Computed values

Crystal & Symmetry & Theory & Remark & ΔH$_{mix}$ relative to Au$_{2}$CuSn$_{3}$ (P-6m2) and Au$_{2}$AgSn$_{3}$ (P-6m2) [meV atom⁻¹] \\
\hline
Au4CuAgSn6 & P3m1 & LAK & doubtful: it includes the strain energy of another functional's geometry & -1.263 \\